{"formula": "Cr3IrN", "sg": "Pm-3m", "xc": "r2SCAN", "calculated density [g/cc]": 10.29, "energy above the lowest-energy combination of other phases [meV per atom]": 94, "atomization energy per atom [eV atom⁻¹]": 4.83, "density of states at the Fermi level [per eV per atom]": 0.59}
{"formula": "tetragonal SrCu2Sb2", "sg": "I4/mmm", "xc": "r2SCAN", "magnetization M [μB per atom]": 0.00}